Calculated properties

orthorhombic PdRhScY (Imm2) was studied in RPA@r2SCAN, where its formation energy referenced to the Fm3̄m phases of Sc₂RhPd and Y₂RhPd equals 20.04 meV/atom.